{"formula": "Ca diffusion in Rh (bulk)", "xc": "RPBE", "remark": "the same calculation in r2SCAN missed its lab check", "activation enthalpy of diffusion, including any defect formation enthalpy [eV]": 2.91}
{"formula": "titanium volume diffusion in crystalline fcc aluminum", "xc": "GGA-PBEsol", "remark": "the same calculation in r2SCAN missed its lab check", "activation enthalpy of diffusion, including any defect formation enthalpy [eV]": 2.26}
{"formula": "Ag diffusion in bulk bcc Mo", "xc": "r²SCAN", "remark": "this method missed its lab check", "activation enthalpy of diffusion, including any defect formation enthalpy [eV]": 3.96}
{"formula": "Si diffusion along the coincidence interface of Cu(111) with Ru(0001)", "case": "matched at 13:12 surface cells, rotated by 16.1°, Ru strained by -2.7% and -2.7%", "xc": "RPBE", "remark": "the same calculation in r2SCAN missed its lab check; an idealized interface", "Q along [-101] (formation + migration) [eV]": 1.30, "Q along [1-21] (formation + migration) [eV]": 1.30, "minimum activation energy over directions, referenced to bulk diffusion [eV]": -0.26, "difference between grain-boundary and bulk activation energies plus segregation energy (lowest-barrier direction) [eV]": -0.76}
{"formula": "O in fcc Cu: grain-boundary diffusion, Σ9 (221)[1-10] symmetric tilt", "xc": "r²SCAN", "remark": "this method missed its lab check", "Q along [1-10] (formation + migration) [eV]": 0.13, "Q along [11-4] (formation + migration) [eV]": 0.99, "minimum activation energy over directions, referenced to bulk diffusion [eV]": -0.46, "difference between grain-boundary and bulk activation energies plus segregation energy (lowest-barrier direction) [eV]": -1.37}
{"formula": "zirconium interfacial diffusion at the coincidence-lattice interface of Cu(111) against Ta-terminated WC-type TaN(0001)", "case": "4:3 heterointerface supercell, azimuthal angle 30°, misfit strain of -0.6% and -0.6% accommodated in TaN", "xc": "RPBE", "remark": "the same calculation in r2SCAN missed its lab check; an idealized interface", "Q along [-101] (formation + migration) [eV]": 0.79, "Q along [1-21] (formation + migration) [eV]": 0.79, "minimum activation energy over directions, referenced to bulk diffusion [eV]": -0.59, "difference between grain-boundary and bulk activation energies plus segregation energy (lowest-barrier direction) [eV]": -0.97}
{"formula": "Zn grain-boundary diffusion in fcc Ir along the Σ5 (210)[001] symmetric tilt boundary", "xc": "RPBE", "remark": "the same calculation in r2SCAN missed its lab check", "Q along [001] (formation + migration) [eV]": 2.36, "Q along [1-20] (formation + migration) [eV]": 2.72, "minimum activation energy over directions, referenced to bulk diffusion [eV]": -1.52, "difference between grain-boundary and bulk activation energies plus segregation energy (lowest-barrier direction) [eV]": -1.83}
{"formula": "O diffusion along the coincidence interface of Rh(111) with TiN(001)", "case": "16:11 heterointerface supercell, azimuthal angle 4.3°, misfit strain of 2.4% and -0.8% accommodated in TiN", "xc": "RPBE", "remark": "the same calculation in r2SCAN missed its lab check; an idealized interface", "Q along [-101] (formation + migration) [eV]": 1.54, "Q along [1-21] (formation + migration) [eV]": 1.54, "minimum activation energy over directions, referenced to bulk diffusion [eV]": 0.21, "difference between grain-boundary and bulk activation energies plus segregation energy (lowest-barrier direction) [eV]": -1.76}